Computed values

ScBiS2 (C2/c, No. 15), under uniaxial strain of -0.8% in the [010] direction
functional: hybrid DFT (HSE06)
density of states N(E) averaged over approximately EF ± 0.2 eV: 0.120 states/eV per atom
energy relative to the unstrained structure: 0.443 meV per atom
uniaxial stress σ (positive in tension): -0.684 GPa

Sn3C (R-3m, No. 166)
functional: DFT-PBEsol
density of states N(E) averaged over approximately EF ± 0.2 eV: 0.392 states/eV per atom

K5CuO4 (C2/m, No. 12)
functional: DFT-PBEsol
remark: without LO-TO splitting
highest Γ-point phonon frequency: 485 cm-1

CaCuSb (P63/mmc, No. 194)
functional: DFT (r2SCAN)
density of states N(E) averaged over approximately EF ± 0.2 eV: 0.122 states/eV per atom

Sc2PN (P4/mmm, No. 123)
functional: hybrid DFT (HSE06)
atomic volume: 15.2 A^3/atom

Cs2HgClBr3 (Immm, No. 71)
functional: hybrid DFT (HSE06)
calculated Eg^dir: 3.121 eV

RbCsAu4P2 (I-4m2)
functional: DFT (r2SCAN)
hole effective mass (harmonic mean over directions): 0.480 m_0
arithmetic mean of the Voigt and Reuss shear moduli: 4.68 GPa
E_VRH: 13.42 GPa
VRH Poisson's ratio: 0.434
polycrystalline P-wave velocity: 2.438 km s⁻¹

ZrAuCu4 (F-43m)
functional: hybrid DFT (HSE06)
calculated Eg: 0.00 eV

HfTiMoNi (P4mm, No. 99)
functional: DFT (r2SCAN)
ρλ figure of merit for c-axis transport: 16.05 10⁻¹⁶ Ω m²

AlGa2PO7 (Cm, No. 8)
functional: DFT (r2SCAN)
atomic volume: 10.7 A^3/atom

lithium indium ditelluride (P-3m1, No. 164)
functional: QSGW
calculated Eg: 1.07 eV
experimental value: LiInTe2 (chalcopyrite, I-42d): band gap = 1.46 eV

VNi2Si2 (I4/mmm, No. 139), at the lattice parameters of TaNi2Si2
functional: DFT-PBEsol
net magnetization: 0.17 μB per atom

InGa3PSb2As (Pmm2), -2% uniaxial strain along [001]
functional: r2SCAN+D3(BJ)-ATM
atomic volume: 25.9 A^3/atom

Ti4ZrN4 (I4/m)
functional: DFT-PBEsol
atomic volume: 10.8 A^3/atom

CsSnH (P21/m, No. 11)
functional: vdW-DF-C09
remark: without LO-TO splitting
highest Γ-point phonon frequency: 1457 cm-1

CuAuAg4 (C2/m, No. 12)
functional: MS-B86bl
remark: doubtful: it includes the strain energy of another functional's geometry
enthalpy of formation: 0.02 eV per atom

Rb2NiBr5 (I4mm)
functional: hybrid DFT (HSE06)
remark: doubtful
hole effective mass (harmonic mean over directions): 1.133 m_0

Mg3Cd2ZnSe6 (P-4m2, No. 115)
functional: DFT (r2SCAN)
enthalpy of formation: -1.12 eV per atom

barium zinc oxide (P3121, No. 152), under uniaxial strain of -1% in the [1-100] direction
functional: rigid-ion Morse (force field)
energy relative to the unstrained structure: 0.388 meV per atom
uniaxial stress σ (positive in tension): -0.711 GPa

CaMnF6 (R-3, No. 148), biaxially strained by +1% in the (0001) plane
functional: r2SCAN+rVV10
remark: doubtful: it relaxed to a cell whose proportions differ from the given one's by over 8%
largest single-site spin moment (m_max): 2.567 Bohr magnetons
energy relative to the unstrained structure: 0.258 meV per atom
average in-plane stress (tensile positive): 0.341 GPa

K5H4F (R-3m, No. 166), under +1.2% shear between [0001] and [11-20]
functional: DFT-PBEsol
remark: without LO-TO splitting
highest Γ-point phonon frequency: 788 cm-1

HfCoNiSi3 (R3m), +0.5% biaxial strain in the (0001) plane
functional: PET-OMAD-S (machine-learned potential)
remark: without LO-TO splitting
highest Γ-point phonon frequency: 347 cm-1

cadmium diarsenide (I4122, No. 98)
functional: DFT-PBEsol
enthalpy of formation: -0.04 eV per atom
experimental value: formation enthalpy = -17.5 kJ/mol (tetragonal, 298 K)

chalcopyrite zinc tin nitride (I-42d, No. 122), biaxially strained by +1% in the (001) plane
functional: AM05
remark: without LO-TO splitting
highest Γ-point phonon frequency: 619 cm-1

TaNb2W3 (Amm2)
functional: DFT (r2SCAN)
enthalpy of formation: -0.07 eV per atom

LaYCu2 (Amm2, No. 38), at the lattice parameters of LaYPd2
functional: HISS
calculated Eg: 0.00 eV

BaB2HfO6 (R-3c)
functional: DFT (r2SCAN)
me*: 1.20 m_0

TaNbMo8 (Cmmm)
functional: rVV10
remark: doubtful: it includes the strain energy of another functional's geometry
mixing energy relative to TaMo4 and NbMo4 in the I4/mmm structure: 0.121 meV per atom

C54 titanium disilicide, under uniaxial strain of -2.4% in the [100] direction
functional: DFT-PBEsol
lowest Γ-point phonon frequency excluding acoustic modes (imaginary reported as negative): 193.2 cm-1

ordered Mg0.5Zn0.5TlF3 (Fm-3m, No. 225)
functional: DFT (r2SCAN)
calculated Eg^dir: 4.483 eV

ScAgGa (P-6m2, No. 187), under uniaxial strain of +1.5% in the [1-100] direction
functional: DFT (r2SCAN)
remark: without LO-TO splitting
highest Γ-point phonon frequency: 210 cm-1

Rb3YI6 (R-3, No. 148)
functional: rMS-RPBEl
enthalpy of formation: -1.57 eV per atom